| compound | space group | case | theory | remark | ε(0) |
|---|---|---|---|---|---|
| tetragonal LaNbSe4 | I4_1/a | - | DFT-r2SCAN | doubtful | 23.6 |
| Ba2MgF6 | I4/mmm | +1.5% biaxial strain in the (001) plane | DFT-r2SCAN | - | 13.9 |